{"compound": "aqueous species In(C7H6N2)(OH)(H2O)4²⁺", "system": "octahedral, singlet, ligand bound by 1 ring N, protonated at ring N; ligand, in any protonation state: benzimidazole", "method": "B3LYP-D4/C-PCM with 12 explicit outer waters", "mean In–N_ring bond distance [Å]": 2.197, "average In–O distance to the hydroxo ligands [Å]": 2.118, "mean bond length ⟨In–O_w⟩ [Å]": 2.240, "total number of HBs donated to the outer solvating waters": 10, "number of hydrogen bonds accepted from outer-sphere water molecules": 2}